compound	space group	system	theory	remark	result
Sc4Ru3Pd	I4/mmm	-	DFT (LDA)	doubtful: it includes the strain energy of another functional's geometry	energy relative to the ordered P4/mmm structure 1.155 meV per atom
Sc3HfAg4	I4/mmm	I4/mmm order with 42% unlike pairs	r²SCAN+SOC	doubtful: it includes the strain energy of another functional's geometry	energy relative to the ordered P4/mmm structure 1.134 meV per atom
ordered Cd₀.₅Hg₀.₅Se	#227	-	TM	doubtful: it includes the strain energy of another functional's geometry	energy relative to the ordered P4/mmm structure 14.61 meV per atom
NbRu₄Al₃	#141	-	hybrid DFT (HSE06)	doubtful: it includes the strain energy of another functional's geometry	energy relative to the ordered P4/mmm structure 1.405 meV per atom
Fe₂Pd₉Bi	#139	67% unlike-species pairs, I4/mmm ordering	DFT (PBEsol)	not the ground state	energy relative to the ordered P4/mmm structure 16.53 meV per atom; isotropic Poisson ratio (VRH) 0.352; longitudinal acoustic velocity (polycrystalline average) 4.704 km s⁻¹; transverse acoustic velocity vT in polycrystalline form 2.249 km s⁻¹; ΘD (elastic) 305.6 K